Computed values

PBE0-D3(BJ)//ωB97X-D3(BJ) run on the gas-phase ion-pair formation e⁻ + AlCl(OEt) → Al(OEt)⁺ + Cl⁻ + e⁻ (remark: not checked against measurements) finished: thermochemical reaction threshold ΔE(0 K) = 8.12 eV
LDA on r²SCAN geometries run on SiC [P63mc], single Shockley stacking fault (2,4) on (0001), 6H polytype, Zhdanov numbers counted towards the Si face finished: fault energy per unit area = 3.0 mJ/m²
optB88-vdW//r²SCAN+rVV10 run on a-HfO2 with a surface OH coverage of 6.7 per nm², reaction O-H* + Hf(MeCp)2Me2 → O-Hf(MeCp)2Me* + CH4 (Hf(MeCp)2Me2 = dimethylbis(methylcyclopentadienyl)hafnium) at a full inhibitor layer of aniline (bound by aniline + OH* → C6H6N* + H2O; 4.2 per nm²), less one molecule per cell,, 1.19 nm² cell (remark: not checked against measurements; a surface atom is drawn up, over an unknown barrier; an unconfirmed saddle; one patch of a glass that a learned potential made) finished: saddle-point energy relative to the isolated reactants = 0.98 eV, energy barrier with respect to the adsorbed state = 2.03 eV, ΔETS = ETS(with inhibitor) − ETS(without inhibitor), best site on each surface = 1.57 eV
optB88-vdW//rev-vdW-DF2 run on CH3CH2CH2CH3 adspecies on the Al termination of RuAl(100) (remark: the same calculation in rev-vdW-DF2 missed its lab check on binding energies) finished: adsorption Gibbs free energy ΔG_ads(T, p) at T = 200 °C and p = 10 Pa, harmonic approximation = 0.66 eV, adsorption Gibbs free energy ΔG_ads(T, p) at T = 300 °C and p = 10 Pa, harmonic approximation = 0.89 eV, adsorption Gibbs free energy ΔG_ads(T, p) at T = 400 °C and p = 10 Pa, harmonic approximation = 1.11 eV